r²SCAN predicts that NiFr₂H₄ [I4/mmm] (on the lattice of Fr2PtH4) has a CBM effective mass of 0.53 mₑ.